trigonal Ga7Ag2 (P-31m) / r2SCAN / intensity reflection coefficient at 450 nm: 84 % / intensity reflection coefficient at 550 nm: 84 % / intensity reflection coefficient at 633 nm: 83 % / intensity reflection coefficient at 650 nm: 83 %
MgZn2-type Na2K / r2SCAN / intensity reflection coefficient at 450 nm: 90 % / intensity reflection coefficient at 550 nm: 91 % / intensity reflection coefficient at 633 nm: 91 % / intensity reflection coefficient at 650 nm: 92 %
tetragonal Pd2CaAs2 (P4/mmm) / r2SCAN / intensity reflection coefficient at 450 nm: 32 % / intensity reflection coefficient at 550 nm: 45 % / intensity reflection coefficient at 633 nm: 46 % / intensity reflection coefficient at 650 nm: 46 %
tetragonal Sn4ZnAu3Ca2 (P-4m2) / r2SCAN / intensity reflection coefficient at 450 nm: 54 % / intensity reflection coefficient at 550 nm: 54 % / intensity reflection coefficient at 633 nm: 52 % / intensity reflection coefficient at 650 nm: 52 %
tetragonal Cu3RuLa4 (P4/mmm) / r2SCAN / intensity reflection coefficient at 450 nm: 48 % / intensity reflection coefficient at 550 nm: 52 % / intensity reflection coefficient at 633 nm: 53 % / intensity reflection coefficient at 650 nm: 52 %
tetragonal IrMnTi4 (P4/mmm) / r2SCAN / intensity reflection coefficient at 450 nm: 52 % / intensity reflection coefficient at 550 nm: 59 % / intensity reflection coefficient at 633 nm: 57 % / intensity reflection coefficient at 650 nm: 57 %
cubic V6GeP (Pm-3) / r2SCAN / intensity reflection coefficient at 450 nm: 59 % / intensity reflection coefficient at 550 nm: 61 % / intensity reflection coefficient at 633 nm: 60 % / intensity reflection coefficient at 650 nm: 60 %
Zr4Ta3 (P6/mmm) / r2SCAN / intensity reflection coefficient at 450 nm: 58 % / intensity reflection coefficient at 550 nm: 59 % / intensity reflection coefficient at 633 nm: 61 % / intensity reflection coefficient at 650 nm: 60 %
tetragonal AuRh2Hf2 (P4/mbm) / r2SCAN / intensity reflection coefficient at 450 nm: 45 % / intensity reflection coefficient at 550 nm: 46 % / intensity reflection coefficient at 633 nm: 49 % / intensity reflection coefficient at 650 nm: 49 %
CaRu4Sn6 (I-42m) / r2SCAN / intensity reflection coefficient at 450 nm: 49 % / intensity reflection coefficient at 550 nm: 44 % / intensity reflection coefficient at 633 nm: 41 % / intensity reflection coefficient at 650 nm: 40 %
La7Ru2Ge2 (Imm2) / r2SCAN / intensity reflection coefficient at 450 nm: 54 % / intensity reflection coefficient at 550 nm: 56 % / intensity reflection coefficient at 633 nm: 57 % / intensity reflection coefficient at 650 nm: 57 %
monoclinic Zr2S3 (C2/m) / r2SCAN / intensity reflection coefficient at 450 nm: 18 % / intensity reflection coefficient at 550 nm: 24 % / intensity reflection coefficient at 633 nm: 44 % / intensity reflection coefficient at 650 nm: 47 %